Calculated properties

Pd14PtTe (Amm2, #38) by r2SCAN → electric field gradient Vzz at Pt 14.4 ×10²¹ V/m², Pt quadrupolar asymmetry parameter ηQ 0.02
SrMnAuP (P4/nmm, #129) by r2SCAN + SOC → magnetocrystalline anisotropy K 0.17 MJ/m³, magnetic anisotropy energy (MAE) 0.089 meV per magnetic atom